First-principles data

- 1T-PdTe₂, +1% biaxial strain in the (0001) plane: MACE-MPA-0 (machine-learned potential) minimum optical phonon frequency ω_min at the Γ point (imaginary modes negative) 59.42 cm⁻¹
- rhombohedral ordered Si₀.₅Ge₀.₅ [R3m], +1% biaxial strain in the (0001) plane, other dimensions held: GFN1-xTB (tight binding) total energy per atom referenced to zero strain 2.554 meV atom⁻¹, half-trace of the in-plane stress tensor (compression negative) 1.728 GPa